Q: What does r2SCAN+rVV10 give for AlLaSe₃ (space group C2/m, monoclinic)?
A: The average QTAIM atomic volume of La is 22.4 Å³, the average QTAIM atomic volume of Al is 6.2 Å³ and the average QTAIM atomic volume of Se is 34.1 Å³.

Q: What does HSE06 give for Ag2Ni2AsO6 (space group C2/m)?
A: The magnitude of the largest Ni magnetic moment within atomic spheres is 1.57 μB and the magnitude of the largest Ag magnetic moment within atomic spheres is 0.11 μB.

Q: What does r2SCAN+U+rVV10 shifted to the HSE06 gap give for NpMnRbBr₆ (space group P3̄1c, trigonal)?
A: The direct absorption edge (α = 1 μm⁻¹) is 4.64 eV, the calculated absorption onset relative to the band gap is 0.88 eV, the direct absorption edge (α = 10 μm⁻¹) is 4.91 eV, the linear absorption coefficient (direct transitions, 589 nm) is 0.00 per μm and the theoretical maximum power conversion efficiency of a 0.5 μm thick solar cell from direct absorption is 0.1 %.

Q: What does r2SCAN+U give for KCuNiF6 (space group Ima2)?
A: The magnetization M is 0.00 μB/atom.

Q: What does r2SCAN give for MgY₅Se₆ (space group C2/m, monoclinic)?
A: The imaginary dielectric function ε_2 (interband only) at 0.5 eV is 87, the imaginary dielectric function ε_2 (interband only) at 0.75 eV is 50, the imaginary dielectric function ε_2 (interband only) at 1 eV is 18, the imaginary dielectric function ε_2 (interband only) at 1.25 eV is 10, the imaginary dielectric function ε_2 (interband only) at 1.5 eV is 6.0 and the imaginary dielectric function ε_2 (interband only) at 2 eV is 2.6.

Q: What does r2SCAN give for TlAlO2 (space group R32)?
A: The energy spacing of the two uppermost valence bands is 0.83 eV.

Task: estimate the r2SCAN result for BaCaPd2Zn2 (space group P-3m1).
Answer: EFG tensor eigenvalue V_zz for Zn 6.54 ×10²¹ V/m², Zn quadrupolar asymmetry parameter η_Q 0.00, unsigned quadrupole coupling constant (QCC) of Zn 19.3 MHz and maximum zinc nuclear quadrupole resonance (NQR) frequency 5.79 MHz

Task: estimate the r2SCAN result for In₂Sr₃Ge₄ (space group C2/m, monoclinic).
Answer: strontium 4d density of states at the Fermi energy per eV per strontium atom 0.051, indium 5s density of states at the Fermi energy per eV per indium atom 0.012, indium 5p density of states at the Fermi energy per eV per indium atom 0.019, germanium 4s density of states at the Fermi energy per eV per germanium atom 0.008 and germanium 4p density of states at the Fermi energy per eV per germanium atom 0.083